According to r2SCAN meta-GGA, tetragonal MgAg3Zn2 (P4/mmm) has a states at the Fermi level per eV per atom of its element (Ag 4d) of 0.031 and a states at the Fermi level per eV per atom of its element (Zn 3d) of 0.004. According to r2SCAN+rVV10, monoclinic BaYPdSe3 (P21/m) has a states at the Fermi level per eV per atom of its element (Ba 5d) of 0.043, a states at the Fermi level per eV per atom of its element (Y 4d) of 0.061, a states at the Fermi level per eV per atom of its element (Pd 4d) of 0.60 and a states at the Fermi level per eV per atom of its element (Se 4p) of 0.21. According to r2SCAN meta-GGA, Ca8Sn2Ge (C2/m) has a states at the Fermi level per eV per atom of its element (Ca 3d) of 0.46, a states at the Fermi level per eV per atom of its element (Sn 5s) of 0.016, a states at the Fermi level per eV per atom of its element (Sn 5p) of 0.22, a states at the Fermi level per eV per atom of its element (Ge 4s) of 0.015 and a states at the Fermi level per eV per atom of its element (Ge 4p) of 0.24. At the r2SCAN meta-GGA level, hexagonal Mg4Al3 (P6/mmm) shows a states at the Fermi level per eV per atom of its element (Al 3p) of 0.41. At the r2SCAN meta-GGA level, monoclinic Zr2TiNiPd3As4 (Pm) shows a states at the Fermi level per eV per atom of its element (Zr 4d) of 0.34, a states at the Fermi level per eV per atom of its element (Ti 3d) of 0.44, a states at the Fermi level per eV per atom of its element (Ni 3d) of 0.22, a states at the Fermi level per eV per atom of its element (Pd 4d) of 0.080, a states at the Fermi level per eV per atom of its element (As 4s) of 0.005 and a states at the Fermi level per eV per atom of its element (As 4p) of 0.070. At the r2SCAN meta-GGA level, tetragonal PrNiSb2 (P4/nmm) shows a states at the Fermi level per eV per atom of its element (Pr 5d) of 0.58, a states at the Fermi level per eV per atom of its element (Ni 3d) of 0.82, a states at the Fermi level per eV per atom of its element (Sb 5s) of 0.028 and a states at the Fermi level per eV per atom of its element (Sb 5p) of 0.36. According to r2SCAN meta-GGA, Ti2NiPtAl2 (P-6m2) has a states at the Fermi level per eV per atom of its element (Ti 3d) of 0.86, a states at the Fermi level per eV per atom of its element (Ni 3d) of 0.41, a states at the Fermi level per eV per atom of its element (Pt 5d) of 0.21 and a states at the Fermi level per eV per atom of its element (Al 3p) of 0.27. According to r2SCAN meta-GGA, tetragonal MoRhPt2 (I-4m2) has a states at the Fermi level per eV per atom of its element (Mo 4d) of 1.38, a states at the Fermi level per eV per atom of its element (Rh 4d) of 0.86 and a states at the Fermi level per eV per atom of its element (Pt 5d) of 0.57.